DFT results

With DFT (PBEsol), we obtain for a neutral Ti monovacancy in trigonal Sr₃Ti₂AlO₉ (space group P3̄m1) (45-atom cell, from the pure elements) a formation energy E_f of 15.98 eV.

Calculations on a neutral Sb vacancy (site 1 of 4) in Ge2Sb4STe7 (space group Pm) (28-atom cell, from the pure elements) with rVV10 (remark: doubtful: the cells may differ in a second way, such as a distortion that only some of them made, so their differences needn't come from the stated change) yield a formation energy E_f of 1.29 eV.

With hybrid DFT (HSE06), we obtain for substitutional Ge on the As site in monoclinic Sr₂Ni₂As₂N (space group C2/m) (1 in 8) an electronic density of states near the Fermi level (within about 0.4 eV) of 0.390 states/eV per atom.

Calculations on substitutional P on the Sb site in a sheet of BiSbSeTe₂ (1 in 7) with hybrid DFT (HSE06) yield a calculated largest energy gap near the Fermi level of 1.157 eV and a calculated E_gap (HOMO-LUMO) of 1.157 eV.

Calculations on rhombohedral ordered Rb₂Se₀.₅Te₀.₅ (space group R3̄m) with N12-SX yield a calculated minimum direct band gap of 2.624 eV.

Calculations on tetragonal Hf₂AgCu (space group P4mm) with HSE03 yield an electronic density of states near the Fermi level (within about 0.4 eV) of 0.449 states/eV per atom.

Calculations on a neutral Ir monovacancy (next to 12 Ir) in cubic NbIr₇ (space group Fm3̄m) (32-atom cell) with hybrid DFT (HSE06) yield an electronic density of states near the Fermi level (within about 0.4 eV) of 0.541 states/eV per atom.

Calculations on the tetragonal CoPtNi₃Al₃(110) surface (space group P4mm) (8.0 Å film) with hybrid DFT (HSE06) yield a work function of 4.84 eV.